Computed values

Compound & Space group & Case & Functional & Remark & Result \\
\hline
columbium & Im-3m & isolated 1.82 nm thick (111) slab, number of atomic layers N = 19 & PBEsol on rescaled r2SCAN geometries & not checked against measurements & formation energy per atom relative to the parent bulk crystal at 0 K 0.321 eV/atom; excess energy per unit nominal surface area at 0 K 2.61 J m-2 \\
zirconium disilicide & Cmcm & free-standing [001] NW (diameter 0.59 nm), 6-atom Zr2Si4 repeat unit & PBEsol on rescaled r2SCAN geometries & not checked against measurements & formation energy per atom relative to the parent bulk crystal at 0 K 1.262 eV/atom; excess energy per unit nominal surface area at 0 K 1.81 J m-2 \\
osmium monosilicide & Pm-3m & isolated 0.42 nm thick (111) slab, 5 atomic layers, symmetric Si termination & PBEsol on rescaled r2SCAN geometries & not checked against measurements & energy per atom relative to the bulk crystal at 0 K (excess atoms referenced to diamond-structure Si) 0.609 eV/atom; excess energy per unit nominal surface area at 0 K with diamond-structure silicon as the reference for surplus atoms 1.63 J m-2 \\
tantalum(IV) carbide & Fm-3m & isolated 2.9 nm thick (100) slab, number of atomic layers N = 13 & PBEsol on rescaled r2SCAN geometries & not checked against measurements & formation energy per atom relative to the parent bulk crystal at 0 K 0.086 eV/atom; excess energy per unit nominal surface area at 0 K 1.81 J m-2 \\
rhenium & P63/mmc & free-standing [0001] NW (diameter 0.65 nm), 10 atoms per unit cell & PBEsol on rescaled r2SCAN geometries & not checked against measurements & formation energy per atom relative to the parent bulk crystal at 0 K 2.063 eV/atom; excess energy per unit nominal surface area at 0 K 3.66 J m-2 \\
Cu2Al3 & P-3m1 & free-standing 0.48 nm diameter [10-10] nanowire, 9 atoms per repeat, as Al5Cu4 & DFT (r2SCAN) & not checked against measurements; partly reconstructed from the ideal cut & energy per atom relative to the bulk crystal at 0 K (excess atoms referenced to Cu metal) 1.143 eV/atom; 0 K surface excess energy per nominal area with a metallic Cu reservoir for off-stoichiometric atoms 1.53 J m-2 \\
platinum dialuminide & Fm-3m & free-standing [100] NW (diameter 0.58 nm), 9-atom Al6Pt3 repeat unit & PBEsol on rescaled r2SCAN geometries & not checked against measurements & formation energy per atom relative to the parent bulk crystal at 0 K 1.272 eV/atom; excess energy per unit nominal surface area at 0 K 1.72 J m-2 \\
Al3Pt2 & P-3m1 & isolated 0.85 nm thick (01-12) slab, number of atomic layers N = 12 & DFT (r2SCAN) & not checked against measurements & formation energy per atom relative to the parent bulk crystal at 0 K 0.393 eV/atom; excess energy per unit nominal surface area at 0 K 1.67 J m-2 \\
hafnium(III) nitride & Fm-3m & isolated 0.45 nm thick (100) slab, number of atomic layers N = 2 & DFT (r2SCAN) & not checked against measurements & formation energy per atom relative to the parent bulk crystal at 0 K 0.538 eV/atom; excess energy per unit nominal surface area at 0 K 1.70 J m-2 \\